First-principles data

formula	case	functional	remark	largest deviation of a cell angle from 90° [degrees]
Be-doped rock-salt MgO (6 Be replacing Mg in 16 formula units)	P1, one SQS, σij = 0, pseudocubic frame with a ≤ b ≤ c	DFT (LDA)	not checked against measurements; the rock-salt cell is probably only metastable; the rock-salt cell is far from its ideal form	7.2